{"compound": "lanthanum silver oxide LaAgO3", "space_group": "R-3c", "system": "initial structure: R3c", "method": "DFT-PBEsol", "structural energy difference relative to the R-3c form [meV per atom]": 0.00}
{"compound": "rhombohedral sodium niobate", "space_group": "R3c", "experimental value": "NaNbO3 (perovskite, Pbcm): band gap 3.3 eV", "method": "HSE06@PBE", "calculated band gap [eV]": 4.70}
{"compound": "zirconium titanium nitride ZrTi2N3", "space_group": "P-3m1", "system": "-3% isotropic strain within the (0001) plane", "method": "DFT-PBE", "DOS within ~0.2 eV of EF [states/eV per atom]": 0.355}
{"compound": "gallium indium nitride Ga2InN3", "space_group": "P-3m1", "method": "PET-MAD-S 1.6 (machine-learned potential)", "heat of formation [eV per atom]": -0.06}
{"compound": "strontium molybdenum vanadium oxide Sr4MoVO8", "space_group": "Cmmm", "method": "PBE+U", "heat of formation [eV per atom]": -2.89}
{"compound": "Ge2SbInTe5", "space_group": "P3m1", "system": "P3m1 order with 40% unlike pairs", "method": "rVV10", "DOS within ~0.4 eV of EF [states/eV per atom]": 0.268, "ΔE relative to the P3m1 ordered structure (20% unlike pairs) [meV per atom]": -1.645}
{"compound": "Sr2Ca2As2O", "space_group": "Imm2", "method": "DFT (r2SCAN)", "lowest zone-center optical phonon frequency (negative if imaginary) [1/cm]": 70.13}
{"compound": "RuGe", "space_group": "Pm-3m", "method": "DFT-PBEsol", "longitudinal acoustic velocity (polycrystalline average) [km/s]": 5.705, "transverse elastic wave velocity in the polycrystal [km/s]": 2.796, "Debye temperature (elastic) [K]": 392.6}
{"compound": "SrCaFeNbO6", "space_group": "F-43m", "method": "revTPSS", "remark": "doubtful: the run may have ended in a false, metastable or unconverged electronic or spin state", "total magnetic moment per atom [μB/atom]": 0.26}
{"compound": "ordered Sn0.1Si0.4Ge0.5", "space_group": "Imm2", "system": "-1% isotropic strain within the (001) plane", "method": "PET-OMAD-S (machine-learned potential)", "atomic volume [Å3/atom]": 22.2}
{"compound": "intermetallic NiAgCu2In2", "space_group": "P-6m2", "method": "DFT-PBE", "a-axis length [Å]": 4.532, "c-axis lattice parameter [Å]": 5.491, "density ρ [g/cm³]": 8.899, "mean nearest-neighbour (NN) spacing [Å]": 2.612, "minimum first-shell distance around Cu [Å]": 2.602, "largest Cu–ligand distance in the first coordination shell [Å]": 2.988}
{"compound": "A-type scandium oxide", "system": "uniaxially strained by +3.6% along [11-20]", "experimental value": "unstrained Sc2O3 (Ia-3): band gap 6.0 eV (approximate)", "method": "DFT-PBEsol", "calculated lowest direct bandgap [eV]": 3.740}